According to SOGGA11, Sn_Al (site 1 of 3) in Ca2IrPt3Al4 (C222) (1 of 12 replaced) (remark: doubtful: it includes the strain energy of another functional's geometry) has a substitution energy E_sub of 0.80 eV.